Calculated properties

LiAuTe2 (P3m1)
functional: DFT-LDA
density of states within about 0.2 eV of the Fermi level: 0.499 states/eV per atom
mean Fermi velocity: 6.050 10⁵ m/s

hexagonal diamond elemental silicon (P6$_{3}$/mmc, no. 194), +1.5% (10$\bar{1}$0) biaxial strain
functional: r²SCAN
lattice constant c: 6.430 Å
density: 2.265 g/cm³
mean distance to the nearest neighbour: 2.356 Å
shortest distance from Si to its first shell of neighbours: 2.356 Å
longest distance from Si to its first shell of neighbours: 2.398 Å
strain normal to the (10-10) plane: -0.630 %
measured: unstrained Si (Fd-3m): density = 2.3283 g/cm³ (293 K); unstrained Si (δ-Si, α-La type, P63/mmc): a = 3.8, c = 6.28 Å (decompressed from β-Si)

GaAl3PAs3 (Cm), -0.5% biaxial strain in the (010) plane
functional: r2SCAN0
theoretical smallest direct gap: 3.358 eV

LaEr$_{2}$In$_{3}$ (P4/mmm, no. 123)
functional: PET-OMat-S (machine-learned potential)
energy of formation: -0.48 eV/atom

InNbF$_{6}$ (Fm$\bar{3}$m, no. 225)
functional: WC
theoretical band gap: 3.44 eV

KGaPH (P3m1, no. 156)
functional: r²SCAN
lattice constant a: 3.923 Å
lattice constant c: 5.968 Å
density: 2.939 g/cm³
mean distance to the nearest neighbour: 2.053 Å

CoRh$_{2}$Pt (I$\bar{4}$m2, no. 119)
functional: GGA-PBEsol
remark: without LO-TO splitting
top optical phonon: 237 cm-1

WAu$_{3}$ (Pmmm, no. 47)
functional: r²SCAN
density of states within about 0.2 eV of the Fermi level: 0.550 states/eV per atom
mean Fermi velocity: 4.772 10⁵ m/s
Drude plasma energy (mean over directions): 5.202 eV
resistivity times mean free path, ρλ (mean over directions): 11.36 10⁻¹⁶ Ω m²

AlCoB (P4/nmm, no. 129)
functional: PET-OMat-S (machine-learned potential)
lowest optical phonon at the zone centre (negative if imaginary): 187.9 cm⁻¹

TaMnPt$_{2}$ (Fmmm, no. 69)
functional: HSE
volume: 15.5 Å³/atom

In4GaP4Sb (Imm2)
functional: optB88-vdW
theoretical band gap: 0.00 eV

Li$_{2}$RaGeSe$_{4}$ (I$\bar{4}$2m, no. 121), +1.6% (001) biaxial strain
functional: PET-MAD-S 1.6 (machine-learned potential)
lowest optical phonon at the zone centre (negative if imaginary): 52.82 cm⁻¹

ordered AlP$_{0.8}$As$_{0.2}$ (I$\bar{4}$m2, no. 119), uniaxial [100] strain of -2.4%
functional: ωB97X
remark: doubtful: the k-mesh, or the interpolation on it, may be too coarse
theoretical band gap: 7.45 eV

ordered Hg$_{0.25}$Mg$_{0.75}$S$_{0.75}$Te$_{0.25}$ (R3m, no. 160)
functional: SevenNet-l3i5 (machine-learned potential)
bulk modulus: 46 GPa

B20 CoSi (P213), +2.4% uniaxial strain along [110], other dimensions held
functional: PET-OMat-S (machine-learned potential)
lowest optical phonon at the zone centre (negative if imaginary): 165.1 cm⁻¹

ordered Sn$_{0.625}$Si$_{0.375}$ (Amm2, no. 38)
functional: r²SCAN
theoretical band gap: 0.00 eV